DFT results

DD-RSH-CAM gives W at the Al position (W_{Al}) in InAl7N8 in Cm (ordered-alloy cell, site 4b, N coordination number 4, mean interatomic distance to these N atoms 1.90 Å) a full width at half maximum of the emission band at 300 K for electron capture at charge +2 of 0.65 eV.
HSE predicts that Sn on C's site in 4H-SiC in P63mc (on the 2b site with 4 Si neighbours at a mean 1.88 Å) has a full width at half maximum of the emission band at 300 K for electron capture at charge +1 of 0.44 eV.